Calculated properties

According to r2SCAN ΔSCF on r2SCAN+rVV10 geometries, an O atom (in C9H21O6Ti; bonded to 2 O) of the adsorbed product of the step O-Ti(OiPr)3* + O3 → O-Ti(OiPr)2(OCMe2-OOOH)* (earlier: Ti(OiPr)4 binds at O-H and loses OiPr as iPrOH) on hydroxylated anatase TiO2(001) surface (4.7 terminal OH/nm²) (adsorbed at a surface density of 0.78 × 10¹⁴ per cm²) (remark: not checked against measurements; the real surface's full reconstruction is left out; the product may have lower forms; less sure, as electrons probably drifted into a level that the hole pulls down) has a core-level O 1s binding-energy shift (relative to O bonded to 2 O in gaseous O3) of -7.51 eV and a final-state (screening) part of the O 1s shift (relative to O bonded to 2 O in gaseous O3) of -2.78 eV.

According to hybrid DFT (HSE06), the Sr_Ga defect in hexagonal GaN (remark: not checked against measurements) has a PL FWHM (300 K, electron capture, initial charge 0) of 0.48 eV.

At the r2SCAN+rVV10 level, Mn single atom on pristine 1H-phase MoSe2 monolayer, free-standing (relaxed adsorbed position, 81 atoms per periodic cell of the sheet) shows a HOMO energy relative to the vacuum level on the atom's side of -4.03 eV and an ε_LUMO relative to E_vac on the atom's side of -3.88 eV.

According to r2SCAN on r2SCAN+rVV10 geometries, the adsorbed product of the step MoO2Cl2 → MoO2Cl* + Cl* on pristine Pt(111) (adsorbed at a surface density of 0.94 × 10¹⁴ per cm²) (remark: the program warned about the relaxation's electronic state; the product may have lower forms) has a work function after adsorption of 5.87 eV.

According to DFT (r2SCAN), an O atom (bonded to 1 In, 2 Ga and 1 Zn; to 2 Ga and 1 Zn without the defect; 3.46 Å from the defect) at interstitial H (charge -1; as a hydroxyl; nearest metals Ga at 2.4 Å, Ga at 2.6 Å, Zn at 2.9 Å, In at 2.9 Å and Zn at 3.0 Å) in amorphous InGaZnO4 (remark: such values missed their lab check; a learned potential made the glass; it may ionize in a larger cell; metals trap two of the electrons, and in HSE06 such forms are almost never as stable as charge +1; includes a lasting rearrangement of the glass) has a nuclear quadrupole coupling constant C_Q of ¹⁷O of 3.75 MHz and an EFG tensor asymmetry of 0.44.

At the optB88-vdW//rev-vdW-DF2 level, Al(N(CH3)2)Cp adsorbed on Al/Ni-terminated NiAl(110) (remark: the same calculation in rev-vdW-DF2 missed its lab check) shows a formation energy (reference phases: Al(s), CH4(g), NH3(g), H2(g)) of 5.20 eV.

At the PBE0-D3(BJ)/SMD//B3LYP-D4 with 12 explicit outer waters level, the dissociation of aqueous [Pd(H2O)4]²⁺ into [Pd(OH)(H2O)3]⁺ and H⁺ (remark: the same calculation in ωB97M-V/SMD missed its lab check; the method's mean absolute error on like measurements is 2.2 log units; a structure keeps a stray imaginary mode) shows a pKa value at 25 °C of 1.3.

According to LAK on r2SCAN geometries, an O atom (bonded to 2 In and 1 Ga; 3.22 Å from the defect) at an O vacancy (charge 0; the missing O was bonded to 1 In, 2 Ga and 1 Zn; nearest metals Ga at 1.6 Å, In at 1.7 Å, Ga at 2.5 Å, Zn at 2.6 Å and In at 3.8 Å) in amorphous oxide with a metal composition of In:Ga:Zn = 1:2:1 (remark: such values missed their lab check; a learned potential made the glass) has a nuclear quadrupole coupling constant C_Q of ¹⁷O of 3.99 MHz.

At the LAK on r2SCAN geometries level, a Zn atom (bonded to 4 O; 2.34 Å from the defect) at interstitial H (charge -1; as H on metal; nearest metals Zn at 1.7 Å, In at 2.1 Å, Zn at 2.3 Å, Ga at 2.6 Å and In at 3.2 Å) in amorphous oxide with a metal composition of In:Ga:Zn = 1:1:2 (remark: such values missed their lab check; a learned potential made the glass; usually not the lowest form at this charge; the sign means little, as η is near 1) shows a ⁶⁷Zn NMR quadrupolar coupling parameter C_Q of 21.9 MHz.

At the transition-state theory on rev-vdW-DF2//r2SCAN+rVV10 level, the reaction O-H* + Mo(NtBu)2(NMe2)2 → O-Mo(NtBu)2(NMe2)* + HNMe2 (Mo(NtBu)2(NMe2)2 = bis(tert-butylimido)bis(dimethylamido)molybdenum) at a full inhibitor layer of acetic acid (bound by AcOH + OH* → C2H3O2* + H2O; 3.4 per nm²), less one molecule per cell, on non-crystalline SiO2 with 4.1 surface OH groups per square nanometer (surface cell area 1.45 nm², p = 10 Pa) (remark: not checked against measurements; an unconfirmed saddle; one patch of a glass that a learned potential made; the slab has a lower form; with estimated vibrations) shows a common logarithm of the forward reaction rate coefficient (per second, from the adsorbed state) at 250 °C of 12.6, a log10(k_−1/s⁻¹) for the reverse step at 250 °C of 12.4 and a log10 of the reactive uptake coefficient at 250 °C of -0.5.

At the r2SCAN+rVV10//rev-vdW-DF2 level, the dissociation of adsorbed Al(N(CH3)2)F into adsorbed AlF and N(CH3)2 on Al-terminated RuAl(100) (remark: this method puts whole depositions too far uphill) shows a reaction energy E_rxn, non-interacting separate adsorbates of 1.01 eV.

According to harmonic transition-state theory on rev-vdW-DF2, the reaction Ir(acac)* + H* → Ir* + Hacac* on Ir(111) (Hacac: acetylacetone (enol), acac: acetylacetonate) (remark: this method missed its lab check on barriers; only an estimate, as no saddle converged) has a log10 of the forward rate constant in s⁻¹ at 200 °C, per site at unit coverages of -2.7, a log10 of the forward rate constant in s⁻¹ at 300 °C, per site at unit coverages of 0.3, a log10 of the forward rate constant in s⁻¹ at 400 °C, per site at unit coverages of 2.3 and a log10 kb (s⁻¹ per site, unit coverages) at 300 °C of 7.2.

According to DD-PBE0 on HSE06 geometries, B_Si–V_Si in zinc blende Si0.5Ge0.5 (an ordered alloy, charge -1, spin 1, about Cs symmetry, nucleus: Si with 4 Ge at 2.40 to 2.42 Å, 2.42 Å from the atom with the most spin, mean of 2 alike) (remark: the isotropic part lacks core polarization) has an A_iso(²⁹Si) of -12.6 MHz and a silicon-29 dipolar hyperfine coupling constant (A∥ − A_iso)/2 of -2.92 MHz.

At the DFT (r2SCAN) level, polar orthorhombic (Pca21) ZrO2 with Dy on 12.5% of the cation sites and compensating vacancies on 3.12% of the O sites (stress-free, one quasi-random Zr28Dy4O62 cell) (remark: a more distorted form of the stress-free polar phase is lower) shows an εr^S (static, mean) of 26.2, a static dielectric constant for E ∥ a (long axis), clamped cell of 21.2, a low-frequency dielectric constant along [010], clamped cell of 26.4 and an εc at fixed strain (static, polar axis) of 31.2.

According to ωB97X-D3(BJ), gaseous OsCp⁺ (singlet, cation of: (cyclopentadienyl)osmium) has a Hirshfeld partial charge on osmium of 0.58 e and a Hirshfeld charge of the cyclopentadienyl ligand of 0.41 e.

According to transition-state theory on rev-vdW-DF2//r2SCAN+rVV10, the reaction N-H* + MoO2Cl2 → N-MoO2Cl* + HCl at a full inhibitor layer of benzoic acid (bound by PhCOOH + NH2* → C7H5O2* + NH3; 4.3 per nm²) on a-Si3N4 with 4.3 NH2/nm² and 4.3 NH/nm² (surface cell area 1.16 nm², p = 10 Pa) (remark: not checked against measurements; an unconfirmed saddle; its edge-sharing tetrahedra may be unusually reactive; one patch of a glass that a learned potential made; the slab has a lower form; with estimated vibrations) has a kB T² d ln k/dT for the reaction from the adsorbed state at 400 °C of 2.46 eV, a common logarithm of the forward reaction rate coefficient (per second, from the adsorbed state) at 400 °C of -6.1 and a log10 of the reactive uptake coefficient at 400 °C of -21.1.

At the transition-state theory on PBE0-D3(BJ) level, the gas-phase reaction Ge2H6 + NH3 → GeH2(GeH3)(NH2) + H2 (remark: not checked against measurements; the barrier from the reactants' complex may be much higher) shows a common logarithm of the pseudo-unimolecular rate constant in s⁻¹ at 200 °C with the co-reactant at 100 Pa of -17.5, a common logarithm of the pseudo-unimolecular rate constant in s⁻¹ at 300 °C with the co-reactant at 100 Pa of -13.9 and a common logarithm of the pseudo-unimolecular rate constant in s⁻¹ at 400 °C with the co-reactant at 100 Pa of -11.3.

According to r2SCAN on r2SCAN+rVV10 geometries, a C atom (in C2H6N; bonded to 3 H and N; one of 2 alike) of the adsorbed product of the step SiMe3(NMe2) → SiMe3* + NMe2* on clean β-Ga2O3(010) slab (adsorbed at a surface density of 0.73 × 10¹⁴ per cm²) (remark: the surface is metastable, as it has a lower form; the product may have lower forms) has a C Bader charge (ground state) of 0.37 e, a Bader charge on core-ionised C, counting the hole's positive charge of -0.80 e, a gain in QTAIM electron population of the adsorbate due to the core hole (exaggerates the charge transfer) of 0.21 and a peak-to-peak variation of the initial-state carbon 1s shift among like atoms of 0.13 eV.

According to harmonic transition-state theory on r2SCAN+rVV10//rev-vdW-DF2, the splitting of surface-bound SiCl3N(C(CH3)(NCH3))(CH3) into surface-bound SiCl2N(C(CH3)(NCH3))(CH3) and one Cl adatom on the IrSi(011) slab terminated by silicon (bulk cell edges b < a < c) (remark: the same calculation in rev-vdW-DF2 missed its lab check on barriers; a lower, chelated state may have been missed; DFT didn't follow the whole path) has a base-10 logarithm of the forward reaction rate constant in s⁻¹ at 200 °C of 7.1, a base-10 logarithm of the forward reaction rate constant in s⁻¹ at 300 °C of 8.1 and a base-10 logarithm of the forward reaction rate constant in s⁻¹ at 400 °C of 8.7.

At the PBE0-D3(BJ)//ωB97X-D3(BJ) level, the gas-phase dissociative ionization e⁻ + nPrNH2 → nPr⁺ (rearranged) + NH2 + 2 e⁻ (parent molecule: propylamine) shows a thermodynamic threshold (T = 0 K) of 10.70 eV.

At the r2SCAN + one-dimensional multiphonon theory with HSE06 coupling level, interstitial H next to interstitial N in monoclinic HfO2 (space group P21/c) (net spin 1 μB at charge +3 and 0 μB at charge +2, in a metastable form at charge +2) (remark: the pair isn't bound at some charges; the host also self-traps holes; from an extrapolated curve; the repulsion is overstated; such values missed their lab check badly, and real capture can be far faster) shows a direct multiphonon-emission cross section for valence-band hole capture at 300 K, q = +2 of 7.9e-22 cm².

According to r2SCAN+rVV10, the reaction C2H5O* + H2 → EtOH + H* at a full inhibitor layer of ethanol (bound by EtOH + OH* → C2H5O* + H2O; 5.4 per nm²) on non-crystalline Al2O3 with 7.2 surface OH groups per square nanometer (A = 1.11 nm² per cell) (remark: one patch of a glass that a learned potential made; the reference surface relaxed to a lower form; the slab has a lower form) has a Bader atomic charge of the O atom taking part in the reaction, at the transition state of -1.31 e.

According to DFT-PBEsol, Sn_4 cluster on uncovered β-Mo2N(001) (not reacted with the substrate) (remark: the same calculation in r2SCAN+rVV10 missed its lab check) has an energy of the heaped or upright form less the flat-lying form of 0.82 eV.

At the DFT-PBEsol level, 6-atom W cluster on the Ti(0001) surface (lowest-energy 2D structure, lying flat) (remark: the program warned about an electronic state; the slab's magnetism may be an artefact) shows a shortest W-W distance in the cluster of 2.49 Å, a minimum distance to surface Ti atoms of 2.45 Å, a sum of the Hirshfeld spin moments of the cluster atoms of 0.0 μ_B and an adhesion energy from a single-point free-cluster reference at the supported geometry (positive if bound) of 24.73 eV.

At the DFT (LDA) level, tetragonal (P42/nmc) HfO2 with Sn on 37.5% of the cation sites (stress-free, one quasi-random Hf20Sn12O64 cell) (remark: the same calculation in r2SCAN+rVV10 missed its lab check; the monoclinic phase is strongly distorted; the tetragonal cell is distorted, and is tetragonal only on average) shows a total energy difference with respect to the monoclinic polymorph of 52.6 meV per formula unit.

At the scalar-relativistic r2SCAN level, a pair of neutral Cd and Re atoms in vacuum (lowest-lying electronic state obtained) shows an E_HOMO at R = 1.5 Å of -4.20 eV, an E_HOMO at R = 1.6 Å of -4.17 eV, an E_HOMO at R = 1.8 Å of -3.98 eV, an E_HOMO at R = 2 Å of -4.13 eV, an E_HOMO at R = 2.2 Å of -3.90 eV and an E_HOMO at R = 2.4 Å of -3.67 eV.

At the PW6B95-D3(BJ)//ωB97X-D3(BJ) level, the reactant complex of the gas-phase ligand exchange Si(CH3)3(N(CH3)2) + AlH3 → SiH(CH3)3 + AlH2(N(CH3)2) (spin-zero state) (remark: not checked against measurements) shows a relative enthalpy at 298 K (vs. separated reactants) of -126.1 kJ/mol.

According to DFT (r2SCAN), Ir on Si's site in diamond cubic Si (space group Fd-3m) (in its lowest form at each charge) has a (+1/0) charge transition level above the VBM of 0.45 eV, a dε(+1/0)/dP, referenced to the VBM of -2 meV/GPa and a pressure derivative of the (+1/0) level depth below the conduction-band minimum of -15 meV/GPa. Experiment gives Si (Fd-3m) a defect level below the conduction band of 0.62 eV (for Ir, donor, substitutional, DLTS).

At the transition-state theory on r2SCAN+rVV10 level, the reaction N-H* + GeCl4 → N-GeCl3* + HCl on amorphous Si2N2O (1.7 NH2/nm², 3.4 OH/nm², 3.4 NH/nm²) (surface cell area 1.18 nm², p = 10 Pa) (remark: this method missed its lab check on sticking probabilities; includes a surface proton's move; its edge-sharing tetrahedra may be unusually reactive; one patch of a glass that a learned potential made; the slab has a lower form) shows a kB T² d ln k/dT for the reaction from the adsorbed state at 250 °C of 0.66 eV, a log10 of the pre-exponential factor for the reaction from the adsorbed state in s⁻¹ at 250 °C of 12.7 and a common logarithm of the forward reaction rate coefficient (per second, from the adsorbed state) at 250 °C of 6.3.

According to r2SCAN+rVV10, an O-vacancy defect close to the Al2O3-on-GaAs(001) interface (GaAs termination: Ga) (0.1 Å into the amorphous Al2O3 from interface 1, the upper cation-terminated (001) face of GaAs against Al2O3, total charge 0, reaction: the O vacancy + H2 → 2 H on its cations) (remark: one path at one site in one model; not checked against measurements) has a forward activation energy of 0.29 eV, a reverse energy barrier of 1.36 eV and a reaction energy ΔEr (EFS − EIS) of -1.07 eV.

According to r2SCAN with HSE06 band edges, Ti on Al's site in YAG (Y3Al5O12) (space group Ia-3d) (on the 16a site with 6 O neighbours at a mean 1.92 Å) (remark: this method missed its lab check on levels) has a zero-phonon transition energy for hole capture by the q = 0 defect of 4.52 eV, a structural relaxation energy after a defect of charge 0 captures a hole of 1.13 eV, an avg. phonon energy (h⁺ capture at q = 0) of 79 meV, a HR factor S, lower limit (h⁺ capture, charge state 0) of 14.3, a classical activation barrier to radiationless hole capture at a centre of charge 0 of 2.56 eV and an emission bandwidth at 300 K for hole capture by a center of charge 0 of 0.73 eV.

According to DFT (r2SCAN), an H atom (of a hydroxyl; nearest O at 0.984 and 1.59 Å; its O has Ga at 1.87 Å (which has 5 O), In at 2.18 Å (6 O)) at interstitial H (charge +1; as a hydroxyl; nearest metals Ga at 2.5 Å, Ga at 2.6 Å, In at 2.7 Å, Ga at 2.7 Å and In at 2.9 Å) in amorphous InGaO_x (In/Ga = 1/2) (remark: such values missed their lab check, which had only other elements; a learned potential made the glass; includes a lasting rearrangement of the glass) has a C_Q(²H) of 0.224 MHz and an EFG tensor asymmetry of 0.12.